Calculated properties

optB88-vdW gives CdGe2I6 in #164 a V/N of 37.8 Å^3/atom.
GFN1-xTB (tight binding) gives Ag5FBr4 in #139 (at a pressure of 3 GPa) a V/N of 23.3 Å^3/atom.